First-principles data

r2SCAN with a full core hole run on amorphous In-Ga-Zn oxide (In:Ga:Zn = 5:1:3), random O atom, defect-free (remark: such values missed their lab check; a learned potential made the glass) finished: O K-edge NEXAFS centroid position (528 to 548 eV, broadened by 1 eV, energy axis calibrated on the experimental ZnO peak, mean of the 4 absorbing sites with a first coordination shell of 3 In) = 538.27 eV, O K-edge XAS centroid (528–548 eV, 1 eV broadening, calibrated to the measured ZnO peak), averaged over the 5 sites bonded to 3 In and 1 Zn = 538.26 eV
LAK on r2SCAN geometries run on amorphous InGaZnO4 (a-InGaZnO4), In atom (neighbours O at 2.07, 2.11, 2.25, 2.26, 2.27 and 2.29 Å; nearest metal Zn at 3.09 Å; 3.21 Å from the defect) at interstitial H (charge +1; as a hydroxyl; nearest metals Zn at 2.5 Å, In at 2.6 Å, Ga at 3.0 Å, In at 3.0 Å and In at 3.2 Å) (remark: such values missed their lab check, which had only other elements; a learned potential made the glass; includes a lasting rearrangement of the glass) finished: ¹¹⁵In NQCC (C_Q) = -234 MHz, electric field gradient asymmetry parameter = 0.66
optB88-vdW//rev-vdW-DF2 run on dissociation of adsorbed SiF3 into adsorbed SiF2 and F on Ru(0001) (remark: not checked against measurements) finished: reaction energy with each species adsorbed separately = 0.75 eV
rev-vdW-DF2 run on reaction Mo((CH3)3CN)2(N(CH3)2)2(g) + 6 O2(g) → Mo(s) + 12 CO(g) + 15 H2(g) + 2 N2(g) (remark: this method missed its lab check, putting depositions too far uphill) finished: ΔE_el for the reaction = -3.23 eV, Δ_rG at 200 °C, p_i = 1 bar for every gas = -21.21 eV, Δ_rG at 300 °C, p_i = 1 bar for every gas = -24.21 eV, Δ_rG at 400 °C, p_i = 1 bar for every gas = -27.23 eV
HSE06 run on monoclinic hafnium oxide (P21/c, #14), Mo-on-Hf substitution (MoHf), lowest formation energy configuration for each q (remark: the supercell may bias an open shell's anisotropy; not checked against measurements) finished: E_f(strained) − E_f(unstrained) for q = +1 at E_F = E_VBM, hydrostatic ΔV/V_0 = -1.5% = -98 meV, E_f(strained) − E_f(unstrained) for q = +1 at E_F = E_VBM, hydrostatic ΔV/V_0 = +1.5% = 84 meV, formation energy at -2% (001) biaxial strain relative to the unstrained crystal, charge state +1, Fermi level at the valence band maximum = -306 meV, formation energy at +2% (001) biaxial strain relative to the unstrained crystal, charge state +1, Fermi level at the valence band maximum = 200 meV, strain-induced shift in formation energy for charge state q = +1 with E_F at the valence band maximum, uniaxial stress along [100], ε = -1% = -66 meV, strain-induced shift in formation energy for charge state q = +1 with E_F at the valence band maximum, uniaxial stress along [100], ε = +1% = 65 meV
rev-vdW-DF2 run on PtSi(011) (Si termination, axes b < a < c) with a SiF adlayer, cell cross-section 1.58 nm^2 (remark: not checked against measurements) finished: adsorbate formation energy, averaged over all adsorbates at 0.6/nm², with respect to HF(g), SiH4(g) and H2(g) = -1.48 eV, adsorbate formation energy, averaged over all adsorbates at 2.5/nm², with respect to HF(g), SiH4(g) and H2(g) = -1.60 eV, adsorbate formation energy, averaged over all adsorbates at 7.6/nm², with respect to HF(g), SiH4(g) and H2(g) = -1.55 eV, adsorbate formation energy, averaged over all adsorbates at 10.1/nm², with respect to HF(g), SiH4(g) and H2(g) = -1.45 eV, adsorbate formation energy, averaged over all adsorbates at 11.4/nm², with respect to HF(g), SiH4(g) and H2(g) = -1.30 eV, adsorbate formation energy, averaged over all adsorbates at 12.0/nm², with respect to HF(g), SiH4(g) and H2(g) = -1.22 eV
r2SCAN molecular dynamics run on alumina (Al2O3), O PKA, α-Al2O3 structure type, 4 coordinating Al atoms, supercell of 190 atoms at 0 K, momentum imparted along [-0.23 1 -0.77 0.51], 55° from the vector to a coordinating atom, O atom 2.6 Å ahead lying 0.7 Å off the recoil line finished: peak kinetic energy of any non-PKA atom (11.9 eV recoil) = 1.8 eV, peak kinetic energy of any non-PKA atom (14.3 eV recoil) = 2.4 eV, peak kinetic energy of any non-PKA atom (17.2 eV recoil) = 2.9 eV, peak kinetic energy of any non-PKA atom (20.6 eV recoil) = 3.1 eV, peak kinetic energy of any non-PKA atom (24.8 eV recoil) = 6.5 eV, peak kinetic energy of any non-PKA atom (29.7 eV recoil) = 4.4 eV
rev-vdW-DF2 run on N substituting for one Ni atom at a depth of 0.5 Å in Ni/Si-terminated NiSi(111), cell edges b₀ < a₀ < c₀, N sits off the site in the optimized structure finished: z(N) − z(top atoms of clean surface) = 0.19 Å, N displacement from the ideal lattice site = 1.41 Å, N–Si NN distance = 1.76 Å, QTAIM charge of N = -2.17 e, maximum host-atom displacement Δr_max = 0.84 Å
rev-vdW-DF2 run on decomposition of adsorbed CHCC(O)CHC to adsorbed CCHCO and adsorbed CHC on the Ir(211) surface (remark: this method missed its lab check) finished: forward activation barrier from the adsorbed reactant = 1.01 eV
rev-vdW-DF2 run on reaction Ta(N(CH3)2)5* + H* → Ta(N(CH3)2)4* + HN(CH3)2* on Al-terminated Al3Ta(110) (remark: this method puts whole depositions too far uphill) finished: reaction energy with each species adsorbed separately = -1.88 eV
transition-state theory on optB88-vdW//r2SCAN+rVV10 (no better than guessing on published processes) run on bare Ru(0001) vs. methylated amorphous SiO2 standing in for SiOCH, σ(Si-CH3) = 2.8 nm⁻², σ(OH) = 1.4 nm⁻², initial uptake of tricarbonyl(trimethylenemethane)ruthenium after the inhibitor 2,2,6,6-tetramethyl-3,5-heptanedione (enol) (100 Pa; a layer with a one-molecule gap in each cell wherever it stays), p_precursor = 10 Pa (remark: r2SCAN+rVV10 missed its lab check on sticking probabilities; first steps on ideal surfaces, not a film's selectivity; one patch of a glass that a learned potential made; the slab may have a lower form; this approach missed its lab check on selectivity; uptake on Ru(0001) is rough; uptake on SiOCH may be too low) finished: orders of magnitude by which uptake on Ru(0001) is faster than on SiOCH at 150 °C = 8.2
RPBE run on CaZn5 (P6/mmm, #191) (remark: not checked against measurements) finished: combined area of the spin-up and spin-down Fermi surfaces = 25.2 Å⁻², mean Fermi velocity v_F = 9.15 ×10⁵ m/s, density of states at the Fermi level = 0.359 states/(eV atom)
rev-vdW-DF2 run on one Al atom on free-standing monolayer 1H-TaS2 with one Ta vacancy (remark: not checked against measurements; leaving the opening costs more) finished: through-plane migration barrier across the sheet from the landing site = 0.03 eV, permeation barrier across the sheet, referenced to the lowest-energy site = 0.06 eV
transition-state theory on rev-vdW-DF2//r2SCAN+rVV10 run on amorphous SiO2 with 4.1 OH per nm², reaction hexyne → C6H10(HO)* (in which the surface's Si-O bond parts, with what it took from the surface in brackets; hexyne = 3-hexyne), 1.45 nm² cell, gas at 10 Pa (remark: this method missed its lab check on sticking probabilities; one patch of a glass that a learned potential made; the slab has a lower form; with estimated vibrations) finished: log₁₀ of the net reaction rate per surface site (s⁻¹) at 150 °C, side reactions ignored = -14.1, log₁₀ of the net reaction rate per surface site (s⁻¹) at 250 °C, side reactions ignored = -11.6, log₁₀ of the net reaction rate per surface site (s⁻¹) at 350 °C, side reactions ignored = -10.0, log₁₀ of the net reaction rate per surface site (s⁻¹) at 450 °C, side reactions ignored = -8.9
PBE0-D3(BJ)//ωB97X-D3(BJ) run on gas-phase dissociative electron attachment e⁻ + Ni(EtCp)F → Ni(EtCp) + F⁻ (remark: not checked against measurements) finished: thermodynamic threshold energy at 0 K = 2.01 eV
HISS run on oxygen vacancy (V_O) close to the interface between amorphous Al2O3 and amorphous InGaZn4O7, site with 1 Ga, 1 In and 2 Zn neighbors in amorphous InGaZn4O7, 6.4 Å away from interface 1 (remark: one site in one model; shallow levels aren't counted; a lower structure may be missing) finished: most stable defect charge state with the Fermi energy at the amorphous InGaZn4O7 valence-band edge = 2 e, stable charge state at the CBM of amorphous InGaZn4O7 = 0.00 e
r2SCAN+rVV10 run on polar orthorhombic (Pca21) Hf0.5Zr0.5O2 with Ni on 6.25% of the cation sites and compensating vacancies on 3.12% of the O sites, 0 GPa, Hf15Zr15Ni2O62 quasirandom supercell, single configuration finished: crystal volume per cation-sublattice site = 33.41 Å^3, mean polar shift of the anions from ideal fluorite positions = 0.242 Å, spin-only net moment per cell, calculation started from ferromagnetic alignment = 4 μB
PBEsol run on monoclinic (P21/c) Hf0.5Zr0.5O2 with Gd on 6.25% of the cation sites, Ga on 6.25% of the cation sites and compensating vacancies on 3.12% of the O sites, stress-free, one quasi-random Hf14Zr14Gd2Ga2O62 cell (remark: not checked against measurements) finished: relative energy with respect to the ferroelectric Pca2_1 phase = -35.9 meV per formula unit
r2SCAN+rVV10 run on GaEt3 adsorbed on hydroxylated monoclinic ZrO2(-111), with 4.5 bridging OH per nm², non-dissociative adsorption, θ = 0.75 nm⁻² (remark: a bond of the surface opens) finished: net Bader charge of the adsorbate = -0.04 e, vacuum-level change caused by the adsorbate = 0.32 eV
LDA run on anatase polymorph of TiO2 with 1 O-site vacancy and substitution of 1 Ti by Pb per 8 formula units, lowest-energy ordering found, mechanically free, monoclinic Cm, ideal anatase axes chosen so that a ≤ b (remark: the same calculation in r2SCAN+rVV10 missed its lab check; the anatase cell is partly reconstructed) finished: soft-mode frequency along the a axis = 178 1/cm, frequency of the b-polarised soft phonon = 45 1/cm, frequency of the c-polarised soft phonon = 45 1/cm, a-axis soft-mode contribution normalized to the a-axis ionic dielectric constant = 0.17, relative contribution of the soft mode to the lattice dielectric constant along b = 0.20, Δε_soft/ε_ion along c = 0.12
HSE06 run on rutile TiO2 STGB with boundary plane (401) and tilt axis [010] (remark: not checked against measurements; may depend on the cell's size; a lower structure may exist; the boundary is a wide layer) finished: excess energy of the grain boundary per unit area = 1.006 J m⁻²
r²SCAN run on a-In–Ga–Zn–O with cation ratio In:Ga:Zn = 5:1:6, O atom (bonded to 1 In and 3 Zn; 3.79 Å from the defect) at interstitial H (charge -1; as H on metal; nearest metals Zn at 1.6 Å, Zn at 1.7 Å, In at 2.7 Å, In at 3.4 Å and Ga at 3.6 Å) (remark: not checked against measurements; a learned potential made the glass; usually not the lowest form at this charge; includes a lasting rearrangement of the glass; without the cell's charged background, about 0.2 eV higher per unit of positive charge; with the core hole its sign may differ) finished: initial-state O 1s core-level binding energy shift relative to the O average in the defect-free film = -0.26 eV, ΔE_B(O 1s, initial state) with respect to the same site in the defect-free cell = -0.35 eV
r2SCAN-D4//ωB97X-D3(BJ) run on gas-phase dissociative ionization e⁻ + B(CH2Ph)Cl2 → B(CH2Ph)Cl + Cl⁺ + 2 e⁻ (remark: not checked against measurements) finished: thermodynamic threshold energy at 0 K = 18.11 eV
RPBE ΔSCF on r2SCAN+rVV10 geometries run on clean Si-Co-Si trilayer-terminated CoSi2(111), C atom (bonded to 3 F and C; 2.7 Å above the adsorbate-free surface's top heavy atom) of intact adsorbed hexafluoroacetylacetone (enol), θ = 0.91 nm⁻² (remark: its lab check passed, but had no case like this) finished: C 1s core-level binding energy (CLBE, Fermi-level reference, aligned to one measured peak) = 291.16 eV
r²SCAN run on nickel disilicide (NiSi2) (Fm-3m, #225), isolated 1.24 nm thick (111) slab, 12 atomic layers thick, terminated on each side by Si 0.78 Å above the next Ni plane before relaxation, ordered top-side F adsorption at 8×10¹⁴ atoms/cm², [10-1] transport at 300 K (remark: not checked against measurements) finished: width-normalized ballistic conductance = 6.90 G₀/nm, ballistic conductance normalised to cross-sectional area = 0.430 ×10¹⁵ S/m², Sharvin conductance per unit area relative to the bulk value = 0.780, (σ/τ)/(σ/τ)_bulk at equal constant τ = 0.740, ballistic conductance ratio G/G_clean (same crystallographic direction) = 0.897
HSE06+rVV10 on r2SCAN+rVV10 geometries run on one Ta atom on defect-free freestanding single-layer 1T-ZrS2 (remark: the same calculation in r2SCAN+rVV10 missed its lab check; may not be converged) finished: adsorption energy at the most stable site, relative to the isolated atom (positive = bound) = 5.67 eV, energy at the top of the pass-through barrier, relative to the atom far from the sheet = -3.78 eV
HSE06 on r2SCAN geometries run on a-In–Ga–Zn–O with cation ratio In:Ga:Zn = 1:1:4, O atom (bonded to 1 Ga and 3 Zn; 2.81 Å from the defect) at interstitial H (charge -1; as a hydroxyl; nearest metals Ga at 2.4 Å, Zn at 2.5 Å, Zn at 2.6 Å, Ga at 2.8 Å and Ga at 3.0 Å) (remark: such values missed their lab check; a learned potential made the glass; it may ionize in a larger cell; metals trap two of the electrons, and in HSE06 such forms are almost never as stable as charge +1) finished: ¹⁷O QCC (C_Q) = 2.44 MHz
PBE0-D3(BJ) run on gas-phase reaction SnCl3(OtBu) → SnCl2(OtBu) + Cl finished: BDE at 298 K = 346.1 kJ/mol, ΔrS(298 K, 1 bar) = 141 J/(mol K)
PBE0-D3(BJ)//ωB97X-D3(BJ) run on removal of one fluorine atom from an isolated PFCl molecule to leave PCl (remark: not checked against measurements) finished: 0 K bond dissociation energy = 4.75 eV
ωB97M-V//r2SCAN+rVV10 run on Si(111) terminated with one H per outermost Si atom, etch step (*Si)3SiH + NH3(g) → (*Si)2SiH(NH2) + *SiH (NH3 breaking the Si-Si back bond), 1.15 nm^2 surface supercell (remark: not checked against measurements) finished: adsorption energy before reaction (negative if bound) = -0.14 eV, ΔE_rxn (separated reactants → product) = 0.52 eV, best-site reaction energy, ΔE_r, with the separated reactants as the zero of energy = 0.47 eV
PBEsol ΔSCF on r2SCAN geometries run on α-gallium nitride, N-B pair (N_i–B_Ga), charge -1, atom: B with 4 N at 1.44 to 1.70 Å, part of the defect (remark: such values missed their lab check, which had only other elements) finished: B 1s XPS chemical shift vs. B on the Ga site (q = 0) = -1.46 eV
HSE06 ΔSCF on r2SCAN geometries run on amorphous In-Ga-Zn oxide (In:Ga:Zn = 1:3:2), In atom (neighbours O at 2.01, 2.04, 2.06 and 2.12 Å; nearest metal Ga at 3.21 Å), defect-free, quenched sample 1 (remark: not checked against measurements; a learned potential made the glass) finished: In 3d core-level binding energy shift relative to the In average in the defect-free film = 0.07 eV